Crystal & System & Theory & Remark & Bader charge on Mo in the ground state [e] & Bader charge on Mo in the core-hole state, including the charge of the hole [e] \\
\hline
bare Mo(110) & surface Mo atom (bonded to 10 Mo, and to Cl and Si of the adsorbate; 0.2 Å above the adsorbate-free surface's top heavy atom; one of 2 alike) beside reacted SiCl4 (split into ClSi (on Mo) and 3 × Cl (on Mo)), coverage 0.89 per nm² & r²SCAN on r²SCAN+rVV10 geometries & other products may be lower & 0.25 & -0.19 \\